Within r2SCAN meta-GGA, iron substituting for aluminum (Fe_{Al}) in orthorhombic Al2 As1 In2 P3 (Cmm2) (1/8 substitution) is found to have a net spin magnetisation per cell of 5 μB and a max. atomic spin moment ms of 3.601 μB.
Nickel substituting for copper (Ni_{Cu}) in monoclinic Cu1 O3 Si1 (P2_1/m) (1/6 substitution) was studied in LDA+U (remark: not the ground state; doubtful: the run may have ended in a false, metastable or unconverged electronic or spin state), where its net spin magnetisation per cell equals 5 μB and its max. atomic spin moment ms equals 0.677 μB.
Bismuth substituting for sulfur (Bi_{S}) (site 1 of 3) in wurtzite-stannite Cu2ZnGeS4 (Pmn2_1) (1/16 substitution) was studied in DFT (PBEsol) (remark: doubtful: the moment doesn't fit the electron count, so bands are partly filled on this k-mesh), where its net spin magnetisation per cell equals 0.852 μB and its max. atomic spin moment ms equals 0.154 μB.
A neutral C vacancy (site 1 of 3) in a sheet of CuB2C8N8 (19-atom cell) was studied in DFT-LDA, where its net spin magnetisation per cell equals 3 μB and its max. atomic spin moment ms equals 1.941 μB.